First-principles data

Tl3PaS4 [Cmmm]
functional: HSE06
computed E$_g$^dir: 1.56 eV
computed SOC-corrected band gap: 0.88 eV
computed SOC-corrected minimum direct gap: 1.26 eV

AuC$_2$Li [P$\bar{6}$m2, No. 187]
functional: HSE06
computed E$_g$^dir: 2.51 eV
computed SOC-corrected band gap: 1.97 eV
computed SOC-corrected minimum direct gap: 2.21 eV

MnPS3 [P21/c]
functional: HSE06
computed E$_g$^dir: 3.40 eV
observed: MnPS3 (monoclinic, C2/m): optical gap 3.0 eV

AuCs$_5$O$_2$Pd [P4/mmm, No. 123]
functional: HSE06
computed E$_g$^dir: 0.66 eV
computed SOC-corrected band gap: 0.60 eV
computed SOC-corrected minimum direct gap: 0.60 eV

Fr2NiF5 [P4/mmm]
functional: HSE06
computed E$_g$^dir: 3.61 eV
computed SOC-corrected band gap: 3.61 eV

C8H18S2Te [C2/c]
functional: HSE06
computed E$_g$^dir: 3.68 eV
computed SOC-corrected band gap: 3.65 eV
computed SOC-corrected minimum direct gap: 3.66 eV

PbAmI4 [C2/m]
functional: r2SCAN+rVV10
computed E$_g$^dir: 0.85 eV
computed SOC-corrected band gap: 0.00 eV

BiGaO2S [P4mm]
functional: HSE06
computed E$_g$^dir: 3.42 eV
computed SOC-corrected band gap: 2.30 eV
computed SOC-corrected minimum direct gap: 3.20 eV

AuP [Imma]
functional: HSE06
computed E$_g$^dir: 1.29 eV
computed SOC-corrected band gap: 1.19 eV
computed SOC-corrected minimum direct gap: 1.20 eV

AmBa$_2$O$_6$Zr [P4/mmm, No. 123]
functional: HSE06
computed E$_g$^dir: 2.62 eV

CdCoF$_6$Tl$_2$ [R$\bar{3}$m, No. 166]
functional: r2SCAN+U
computed E$_g$^dir: 3.23 eV
computed SOC-corrected band gap: 3.09 eV

Cs$_2$O$_6$PuSr [Fm$\bar{3}$m, No. 225]
functional: r²SCAN
computed E$_g$^dir: 0.68 eV
computed SOC-corrected band gap: 0.29 eV

AsBeGeP [I2$_1$2$_1$2$_1$, No. 24]
functional: r²SCAN
computed E$_g$^dir: 1.39 eV

Zn3Sn2O7 [Cmc21]
functional: HSE06
computed E$_g$^dir: 2.99 eV
computed SOC-corrected band gap: 2.99 eV
computed SOC-corrected minimum direct gap: 2.99 eV

DyK$_2$TbTe$_4$ [P2/m, No. 10]
functional: r2SCAN+rVV10
remark: 4f levels left out
computed E$_g$^dir: 1.54 eV
computed SOC-corrected band gap: 1.23 eV
computed SOC-corrected minimum direct gap: 1.23 eV

Ag$_2$Bi$_2$CaYb [P3m1, No. 156]
functional: HSE06
computed E$_g$^dir: 0.11 eV
computed SOC-corrected band gap: 0.00 eV

Br$_5$ClRb$_2$Tc [I4mm, No. 107]
functional: HSE06
computed E$_g$^dir: 2.66 eV

CdInPSe [R3m]
functional: GW (G₀W₀@r2SCAN)
computed E$_g$^dir: 1.48 eV
Z$_{VBM}$: 0.76
quasiparticle weight at the conduction band minimum: 0.78
computed SOC-corrected band gap: 1.42 eV
computed SOC-corrected minimum direct gap: 1.42 eV

Tl3La2NpSe6 [C2/m]
functional: HSE06
computed E$_g$^dir: 2.02 eV

F$_6$FrK$_5$ [C2/m, No. 12]
functional: HSE06
computed E$_g$^dir: 7.50 eV
computed SOC-corrected band gap: 7.20 eV
computed SOC-corrected minimum direct gap: 7.20 eV

Cs$_2$La$_2$Se$_6$Zr [C2/m, No. 12]
functional: HSE06
computed E$_g$^dir: 2.70 eV
computed SOC-corrected band gap: 2.38 eV
computed SOC-corrected minimum direct gap: 2.68 eV

Sr3AsN [Pnma]
functional: HSE06
computed E$_g$^dir: 1.60 eV
computed SOC-corrected band gap: 1.60 eV

Cl$_6$K$_2$V [Pnnm, No. 58]
functional: HSE06
computed E$_g$^dir: 2.33 eV

GaO$_6$PaSr$_2$ [P2$_1$/c, No. 14]
functional: HSE06
computed E$_g$^dir: 5.20 eV
computed SOC-corrected band gap: 4.92 eV
computed SOC-corrected minimum direct gap: 4.96 eV

β-B$_4$Dy$_2$O$_9$
functional: HSE06
remark: 4f levels left out
computed E$_g$^dir: 7.60 eV

AcNa$_2$S$_4$Y [P2/m, No. 10]
functional: HSE06
computed E$_g$^dir: 3.41 eV
computed SOC-corrected band gap: 3.27 eV
computed SOC-corrected minimum direct gap: 3.36 eV

AgMnO$_8$S$_2$ [C2/m, No. 12]
functional: HSE06
computed E$_g$^dir: 1.84 eV

C$_{16}$H$_{16}$N$_4$O$_6$S$_2$ [P$\bar{1}$, No. 2]
functional: r2SCAN+rVV10
computed E$_g$^dir: 3.22 eV

Zr(SO$_4$)$_2$·4H$_2$O [Fddd, No. 70]
functional: HSE06
computed E$_g$^dir: 5.87 eV
computed SOC-corrected band gap: 5.85 eV

Ni5Cr(PO4)6 [R3]
functional: HSE06
computed E$_g$^dir: 0.63 eV

C$_2$H$_6$KNO$_4$S$_2$ [P2$_1$/c, No. 14]
functional: HSE06
computed E$_g$^dir: 7.35 eV
computed SOC-corrected band gap: 7.24 eV

alpha-LiUO2(AsO4) [P-1]
functional: HSE06
computed E$_g$^dir: 4.55 eV
computed SOC-corrected band gap: 4.28 eV
computed SOC-corrected minimum direct gap: 4.28 eV